## baddeleyite-type HfO₂, Ca substitutional on Hf neighboring a La substitutional on Hf
DFT-HSE06 results
remark: the host may rearrange around Ca_Hf–La_Hf(0); the host may rearrange around Ca_Hf(0); the host may rearrange around La_Hf(+2)
binding energy (positive if they attract) (Fermi level at the host's own trapped hole's level): 0.54 eV